* dissociative electron attachment to gas-phase InCl2(NC4H8) yielding InCl(NC4H8)⁻ + Cl, ligand: pyrrolidino: r2SCAN-D4//ωB97X-D3(BJ) (remark: not checked against measurements) E_th (thermochemical, 0 K) 1.16 eV
* bare (110) face of NiAl, surface Al atom (bonded to 6 Ni and 2 Al, and to C and Al of the adsorbate; 0.3 Å above the adsorbate-free surface's top heavy atom) beside intact adsorbed AlMe3, adsorbate coverage of 1.08 per nm²: RPBE ΔSCF on r2SCAN+rVV10 geometries (remark: its lab check passed, but had no case like this) Al 2p3/2 binding energy shift relative to the substrate peak 0.26 eV
* aqueous cleavage of the Si-F bond of Si(OH)3-F by HO2⁻ (keeping its O-O bond), 1 M etchant, 3 more waters treated explicitly, associative channel: ωB97M-V/C-PCM//B3LYP-D4 (remark: this method missed its lab check) Gibbs free energy of the reactant complex relative to the separated reactants at 25 °C -28.4 kJ/mol, Gibbs free energy change at 25 °C from the separated reactants to transition state 1 (Si-O bond-forming step) 0.5 kJ/mol, G(adduct intermediate) − G(separated reactants) at 25 °C -27.2 kJ/mol, free energy of the second transition state (Si–F bond breaking) relative to the isolated reactants at 25 °C 0.0 kJ/mol, G_rel of the product complex (25 °C, reference: infinitely separated reactants) -27.2 kJ/mol
* Mo(110) (clean surface), reaction Ta(NtBu)(NMe2)3 → Ta(NMe2)3* + NtBu* (Ta(NtBu)(NMe2)3 = (tert-butylimido)tris(dimethylamido)tantalum), at a gas pressure of 10 Pa, in a 1.12 nm² simulation cell: transition-state theory on rev-vdW-DF2//r2SCAN+rVV10 (remark: this method missed its lab check on sticking probabilities; crowded by its periodic images; with estimated vibrations) common logarithm of the forward reaction rate coefficient (per second, from the adsorbed state) at 250 °C 6.2